Formula & Functional & Decimal logarithm of the hole number density per cubic centimetre & Acceptor ionization energy [eV] & Compensating charge density (log10 of the value in cm⁻³) & Dopant supersaturation [eV] \\
\hline
Al-doped 4H-SiC (N_Al = 10^20.2 cm⁻³, T_growth = 1600 °C, anion share = 0.8) & r2SCAN & 19.77 & 0.160 & 15.94 & 0.143 \\